Computed values

- cubic CuTlCs₂F₆ (space group Fm3̄m): r²SCAN sizes of spin moments (with spin-orbit coupling, Cu) 1.11 μB